Simulation summary

RbYO₂ (R3̄m); DFT-PBEsol; bulk modulus B_0 87 GPa
CaGa₂Se₂Te₂ (Cccm); DFT-PBEsol; bulk modulus B_0 34 GPa
KCaBiI₆ (P312), ε_biax = +1.6% in the (0001) plane; r2SCAN+D3(BJ)-ATM; average electronic part of the relative permittivity 3.838; direction-averaged n(0) 1.959; birefringence Δn (n_e − n_o) -0.125
BaSrZnSeO₆ (F4̄3m); DFT-PBEsol (remark: doubtful: the cell and its end members may not have kept one structure); mixing energy relative to Ba₂ZnSeO₆ and Sr₂ZnSeO₆ in the Fm3̄m structure 8.561 meV/atom
TiNbCu₄Al₂ (Pmm2); SevenNet-l3i5 (machine-learned potential); average volume per atom 14.2 Å^3/atom
AuCd (Pnma); DFT-PBEsol; ΔH_f -0.19 eV/atom [measured: AuCd (phase not stated): formation enthalpy -9.28 kcal/mol (298.15 K)]
MgAgTe₂ (Amm2); DFT-PBEsol; Voigt-Reuss-Hill Poisson ratio ν_VRH 0.312; aggregate compressional wave velocity V_P 2.945 km s⁻¹; polycrystalline shear wave velocity 1.540 km s⁻¹; θ_D from the mean sound velocity 174.9 K
ScRhCuMg (F4̄3m); DFT (r2SCAN); ΔH_f -0.50 eV/atom